Within HSE06+D3, CdI2-type hafnium diselenide (ε = +3% along [0001], all other strain components zero) is found to have a mean nearest-neighbour (NN) spacing of 2.661 Å, a smallest first-neighbour distance of selenium of 2.661 Å and a d_max from Se to its first coordination shell of 2.661 Å. Mg2SnSiAs4 (I-4, tetragonal) (+2% biaxial strain parallel to (100), zero out-of-plane strain) was studied in HSE06, where its mean nearest-neighbour (NN) spacing equals 2.483 Å, its smallest first-neighbour distance of magnesium equals 2.639 Å and its d_max from Mg to its first coordination shell equals 2.677 Å. Within r2SCAN, hexagonal ditantalum nitride (P-31m, trigonal) (ε = +2.4% along [1-100], all other strain components zero) is found to have a mean nearest-neighbour (NN) spacing of 2.152 Å, a smallest first-neighbour distance of tantalum of 2.139 Å and a d_max from Ta to its first coordination shell of 2.193 Å. Within r2SCAN, Y3ZrRh4 (P4/mmm, tetragonal) (+2% biaxial strain parallel to (001), zero out-of-plane strain) is found to have a mean nearest-neighbour (NN) spacing of 2.926 Å, a smallest first-neighbour distance of yttrium of 2.965 Å and a d_max from Y to its first coordination shell of 3.498 Å. LaPdZn (Pnma, orthorhombic) (ε = +2% along [001], all other strain components zero) was studied in r2SCAN, where its mean nearest-neighbour (NN) spacing equals 2.806 Å, its smallest first-neighbour distance of zinc equals 2.712 Å and its d_max from Zn to its first coordination shell equals 2.827 Å. Within r2SCAN, BiVH6 (R-3, rhombohedral) is found to have a mean nearest-neighbour (NN) spacing of 1.821 Å and an avg. 1NN shell distance (H site) of 1.779 Å. Within PBEsol, MnTiSb2 (P-3m1) (spins 120° spiral) is found to have a mean nearest-neighbour (NN) spacing of 2.689 Å. Within r2SCAN, Cu4LiAl (C2/m, monoclinic) (ε = +2% along [001], all other strain components zero) is found to have a mean nearest-neighbour (NN) spacing of 2.558 Å, a smallest first-neighbour distance of lithium of 2.567 Å and a d_max from Li to its first coordination shell of 2.675 Å.